{"formula": "MoReS4", "sg": "Cm", "case": "ultrathin sheet, 2 layers thick", "xc": "DFT-PBEsol", "DOS within ~0.2 eV of EF [states/eV per atom]": 0.455}
{"formula": "TiTaS2Te2", "sg": "C2/m", "case": "ultrathin sheet, layer count 1", "xc": "PBE+D3(BJ)", "DOS within ~0.2 eV of EF [states/eV per atom]": 0.597}
{"formula": "VMoN2", "sg": "P-3m1", "case": "(10-10) facet, 7.2 Å thin film", "xc": "DFT-PBEsol", "DOS within ~0.2 eV of EF [states/eV per atom]": 0.638}
{"formula": "ThGeTe", "sg": "I4/mmm", "case": "(100) facet, 6.3 Å thin film", "xc": "DFT-PBEsol", "remark": "doubtful", "DOS within ~0.2 eV of EF [states/eV per atom]": 0.548}
{"formula": "NbNBr", "sg": "P3m1", "xc": "DFT-PBEsol", "DOS within ~0.2 eV of EF [states/eV per atom]": 1.058, "⟨vF⟩ [10⁵ m/s]": 2.196}
{"formula": "L12 MnPt3", "case": "(111) facet, 4.5 Å thin film", "xc": "DFT-PBE", "remark": "doubtful", "DOS within ~0.2 eV of EF [states/eV per atom]": 1.089}
{"formula": "FeNiB", "sg": "Fmmm", "case": "(110) facet, 3.6 Å thin film", "xc": "DFT-PBEsol", "DOS within ~0.2 eV of EF [states/eV per atom]": 0.957, "spin polarization near EF [%]": -49.05, "largest on-site spin moment [Bohr magnetons]": 2.537}
{"formula": "CoNiGeSi", "sg": "Pmc21", "case": "(010) facet, 11.7 Å thin film", "xc": "vdW-DF2", "DOS within ~0.2 eV of EF [states/eV per atom]": 0.358}
{"formula": "TiTaC2", "sg": "R-3m", "case": "(10-10) surface, 4.5 Å film", "xc": "DFT-PBE", "DOS within ~0.2 eV of EF [states/eV per atom]": 0.705}
{"formula": "BaCoNiAs2", "sg": "I-4m2", "case": "(100) facet, 4.0 Å thin film", "xc": "DFT-PBEsol", "DOS within ~0.2 eV of EF [states/eV per atom]": 0.793, "spin polarization near EF [%]": -35.77, "largest on-site spin moment [Bohr magnetons]": 0.612}
{"formula": "B1 YS", "case": "(001) facet, 16.4 Å thin film", "xc": "DFT-r2SCAN", "DOS within ~0.2 eV of EF [states/eV per atom]": 0.394}
{"formula": "NbW2S5Se", "sg": "Cm", "xc": "rev-vdW-DF2", "DOS within ~0.2 eV of EF [states/eV per atom]": 0.338}